Crystal  Symmetry  System  Theory  Remark  Result  lab value
Ba6Mg2Bi intermetallic  P-62m  (11-20) slab  RPBE  -  RPBE molecular adsorption energy of N2 -1.42 eV  -
Hf17Ge18 (hafnium germanide)  P21  -  DFT (r2SCAN)  -  mass density 11.09 g/cm^3; formation energy with respect to competing phases 37 meV atom⁻¹; cohesive energy per atom 5.72 eV/atom; N(E_F) 0.32 per eV per atom  -
Fe2TiO4  C2/m  -  r2SCAN+U  -  largest site-resolved magnetic moment 3.48 μ_B; μ_0M 1.20 T; energetic preference for ferromagnetism over the lowest-lying alternative ordering 1 meV per magnetic atom  Fe2TiO4 (phase not stated): ordered moment = 4.2 μB (for Fe, 4.2 K); Fe2TiO4 (spinel, Fd-3m): saturation moment per atom = 0.0514 μB
Nb6HgAl intermetallic  P4/nmm  -  DFT (r2SCAN)  -  cell volume per atom 18.2 Å3/atom  -
KBa4O4  I4/m  -  DFT (r2SCAN)  with most of the surface rearranged  Wulff-averaged surface energy 0.33 J m-2; surface area fraction of the dominant form on the equilibrium crystal shape 37 %; flatness of the Wulff construction 1; elongation of the Wulff polyhedron 1.12; equilibrium morphology sphericity 0.89; formation energy of a 5-nanometer particle -2.289 eV/atom  -
CaZnS2 (calcium zinc sulfide)  P63mc  -  DFT (r2SCAN)  -  shear modulus G 25 GPa; Young's modulus E 66 GPa  -
Ni3Be2 intermetallic  I4/mmm  (1 0 5) slab  RPBE  -  E_ads(H) from RPBE -0.61 eV; OH adsorption energy (RPBE) -0.65 eV; RPBE-calculated ΔE_ads(H) − ΔE_ads(OH) 0.04 eV  -
Sn7MoMg8Sb15I  P1  -  r2SCAN+rVV10  -  E_form -0.11 eV/atom  -
Co2Ni3P3 (cobalt nickel phosphide)  Pbam  -  DFT (r2SCAN)  -  mass density 7.10 g/cm^3; formation energy with respect to competing phases 145 meV atom⁻¹; cohesive energy per atom 4.57 eV/atom; N(E_F) 0.60 per eV per atom  -
Y4GeS4  C2/m  (201) surface  DFT (r2SCAN)  -  specific surface energy 0.65 J m-2  -
Cu2SiSe3  Cc  H in an interstitial position (H_i)  the study of a defect (r2SCAN, against HSE06's band edges)  -  ΔH_f of the defect at E_F = E_VBM + E_g/2 in its most favorable growth limit 1.47 eV  -
CuMg2ScO4 (copper magnesium scandium oxide)  P-3m1  -  DFT (r2SCAN)  -  mass density 3.76 g/cm^3; formation energy with respect to competing phases 52 meV atom⁻¹; cohesive energy per atom 5.57 eV/atom  -
Ba3SbBO3  P63/mmc  -  HSEsol  -  calculated smallest direct band-gap energy E_g,dir 2.34 eV; calculated band-gap energy (incl. SOC) 2.19 eV; mass density 5.14 g/cm^3; formation energy with respect to competing phases -44 meV atom⁻¹  -
Ag2BaGeS4  Ama2  -  r2SCAN+rVV10  -  magnetization M 0.00 μ_B/atom  -
WMgCa5O6F6(0 1 1) slab  P1  -  DFT (r2SCAN)  -  specific surface energy 0.75 J m-2  -
NbNF2  P3121  ion: F, by: vacancy, directions: 3  PBEsol (on a learned potential's structures, which DFT didn't relax again where its forces were small, with any size correction from that potential's own relaxations)  here with no correction for the supercell's size  E_m (F vacancy, 3D) 0.42 eV  -